Calculated properties

Task: estimate the hybrid DFT (HSE06) result for RuCo3Cu4Au [Imm2] (remark: doubtful: it includes the strain energy of another functional's geometry).
Answer: E_mix (ref. RuCu4Au4 and RuCo4Cu4, both I4/mmm) 7.132 meV atom⁻¹